DFT results

A S_Ge center in zinc-blende GeSi (ordered structure, neutral charge state) was studied in PBEsol (remark: rough, as its electronic state depends on the k-points; the force constants are rough), where its minimum principal value of the onsite force-constant tensor Φ_ii of the sulfur atom equals 3.1 eV/Å², its intermediate principal value of the onsite force-constant tensor Φ_ii of the sulfur atom equals 3.1 eV/Å² and its on-site force constant of S along the stiffest direction equals 6.2 eV/Å².

heavily calcium-doped GaAs (F-43m, 1.4×10²¹ dopant atoms/cm³ on 6.25% of the gallium sites) (periodically repeated neutral dopants, lattice constants fixed at the undoped r2SCAN values, no SOC) was studied in LAK on r2SCAN geometries (remark: not checked against measurements), where its L-valley offset from the conduction band edge in the undoped material equals 0.276 eV and its change with doping in the height of the L valley above the conduction band edge equals -0.027 eV.

Within LDA on PBEsol geometries, randomly distributed Zr vacancies in hexagonal Al3 Zr4 (P6/mmm) (11% Zr-site defects, equivalent to 6.2 in every 100 lattice sites, spins initialized ferromagnetically) (remark: many defects may have changed form on relaxing; relaxed without spin) is found to have a density of states at the Fermi level of 0.69 states/(eV atom).

Sb on La's site in hexagonal La2O3 (P-3m1) (net spin 1 μB at charge -1 and 0 μB at charge -2, in a metastable form at charge -2) was studied in HSE06 (remark: one charge is never the lowest (negative U)), where its generalized coordinate change ΔQ, charge states -1/-2 equals 3.91 amu^½ Å and its maximum atomic displacement between charge states -1 and -2 equals 0.29 angstrom.

An O atom (bonded to 3 Ga; 3.25 Å from the defect) at an O vacancy with one H 3.9 Å away (charge -1; as H on metal; the missing O was bonded to 2 Ga and 2 Zn; the metals nearest to the vacant site are Ga at 1.4 Å, Ga at 1.7 Å, Ga at 2.1 Å, Ga at 3.0 Å and Ga at 3.6 Å) in amorphous Ga-Zn oxide (Ga:Zn = 5:1) was studied in r2SCAN (remark: not checked against measurements; a learned potential made the glass; metals trap two of the electrons; without the cell's charged background, about 0.2 eV higher per unit of positive charge; with the core hole its sign may differ), where its initial-state oxygen 1s core-electron binding energy minus its mean value in the film without defects equals -0.69 eV and its initial-state contribution to the O 1s binding energy shift, referenced to the same atom with no defect present equals -0.60 eV.

Within HSE06 on r2SCAN geometries, an O atom (bonded to 3 In; 2.72 Å from the defect) at an O vacancy holding two H (charge 0; as two H on metals; the missing O was bonded to 4 In; nearest metals In at 2.0 Å, In at 2.2 Å, In at 2.3 Å, In at 2.4 Å and In at 3.3 Å) in amorphous In2O3 (remark: such values missed their lab check; a learned potential made the glass) is found to have a ¹⁷O quadrupolar coupling constant C_Q of 5.70 MHz.

Si on Y's site next to Si on Y's site in cubic Y2O3 (Ia-3) (charge +1, spin 1/2, on the Y site with 6 O at a mean 2.28 Å and the Y site with 6 O at a mean 2.28 Å, about C1 symmetry, nucleus: O with 4 Y at 2.22 to 2.39 Å, 2.39 Å from the atom with the most spin) was studied in r2SCAN on HSE06 geometries (remark: this charge is never the stable one), where its oxygen-17 quadrupole coupling constant (QCC) equals -1.14 MHz and its spin density integrated over the atom's Voronoi cell equals 0.059 electrons.

Within rev-vdW-DF2, the band of the Mo-C stretch of C bonded to Mo and O (mixed with the skeletal bend at C bonded to Mo and O; the lower in wavenumber of 2 such; one mode per cell) at the reacting site after the step Mo(CO)6 → Mo(CO)5* + CO on hydroxylated (1̄11) surface of monoclinic HfO₂ with 2.3 terminal OH/nm² and 2.3 bridging OH/nm² (cell area 1.3 nm²) (remark: such values missed their lab check in r2SCAN+rVV10; the product may have lower forms) is found to have a harmonic frequency of 376 cm⁻¹.

Within DD-PBE0 on r2SCAN geometries, In interstitial in a-WO₃ (charge state +3, E_F at midgap, averaged over the lowest-energy site of each cell) (remark: not checked against measurements; a learned potential made the glass; the glass settled further in some cells) is found to have an incorporation energy relative to an isolated In atom of -8.50 eV.

Within r2SCAN+rVV10, P42/nmc-phase HfO₂ with 3.12% Sr cation substitution, charge-compensated by vacancies on 1.56% of O sites, plus uncompensated vacancies on another 1.56% of O sites (stress-free, Hf₃₁SrO₆₂ SQS supercell, one configuration) (remark: the tetragonal cell is distorted, and is tetragonal only on average) is found to have a mass density of 10.341 g/cc and an effective polar phonon frequency of 258 cm⁻¹.

Within DD-PBE0 on HSE06 geometries, the P_Si-F_O associate in orthorhombic N2 O1 Si2 (Cmc2₁) (charge -1, spin 1/2, about C1 symmetry, nucleus: O with 2 Si at 1.59 to 1.62 Å, 2.84 Å from the atom with the most spin) (remark: this charge is never the stable one) is found to have a ¹⁷O A_iso of -27.2 MHz, a ¹⁷O anisotropic HFCC A_aniso (A∥ = A_iso + 2A_aniso) of -6.18 MHz, an oxygen-17 quadrupole coupling constant (QCC) of -5.44 MHz and a spin density integrated over the atom's Voronoi cell of 0.048 electrons.

Within HSE06 on r2SCAN geometries, a Zn atom (bonded to 4 O; 3.10 Å from the defect) at interstitial H (charge -1; as H on metal; nearest metals In at 1.9 Å, Ga at 1.9 Å, Zn at 2.6 Å, Ga at 2.8 Å and Zn at 3.1 Å) in amorphous In-Ga-Zn oxide (In:Ga:Zn = 1:4:1) (remark: such values missed their lab check; a learned potential made the glass; usually not the lowest form at this charge; includes a lasting rearrangement of the glass) is found to have a C_Q (e²qQ/h) of ⁶⁷Zn of 16.9 MHz.

the reaction Cu(hfac)2(g) + 2 Zn(C2H5)2(g) → Cu(s) + 2 Zn(C2H5)(hfac)(g) + C2H4(g) + C2H6(g) (hfac: hexafluoroacetylacetonate) was studied in optB88-vdW//rev-vdW-DF2 (remark: this method missed its lab check, putting depositions too far uphill), where its ΔE_elec of reaction equals -2.43 eV, its Gibbs free energy of reaction at 200 °C and 1 bar partial pressure of each gas equals -3.18 eV, its Gibbs free energy of reaction at 300 °C and 1 bar partial pressure of each gas equals -3.34 eV and its Gibbs free energy of reaction at 400 °C and 1 bar partial pressure of each gas equals -3.49 eV.

Within r2SCAN+rVV10, the reaction O-H* + SnCl2 → O-SnCl* + HCl (first ligand exchange) on hydroxylated (110) face of rutile SnO₂ with 4.7 terminal OH and 4.7 bridging OH per nm² (1.29 nm² surface cell) (remark: this method missed its lab check on barriers; a lower path may exist; sensitive to the slab's thickness) is found to have a relative energy of the transition state (zero = separated reactants) of -0.50 eV and a reverse barrier height with respect to the products in their adsorbed state of 0.13 eV.

Si on Hf's site next to Ti on Hf's site in HfSiO4 (I41/amd) (charge +1, spin 1/2, about C1 symmetry, nucleus: Si with 4 O at 1.56 to 1.68 Å, 1.68 Å from the atom with the most spin) was studied in DD-PBE0 on HSE06 geometries (remark: the isotropic part lacks core polarization), where its A_iso(²⁹Si) equals 27.3 MHz and its b(²⁹Si) (A∥ = a + 2b) equals -0.81 MHz.

Within harmonic transition-state theory on optB88-vdW//rev-vdW-DF2, the reaction HI* → H* + I* on Si-terminated NiSi2(111) precovered with 6.9 I per nm² (1.15 nm² cell) (remark: the same calculation in rev-vdW-DF2 missed its lab check on clean surfaces' barriers) is found to have a 300 °C reverse rate constant per site at unit coverages, log10(k/s⁻¹) of 2.2.